First-principles data

Compound; Symmetry; Functional; Bulk modulus K [GPa]
LiSr2AsSe; P63/mmc; r2SCAN+rVV10; 45
La2TiVO6; P21/c; r2SCAN; 172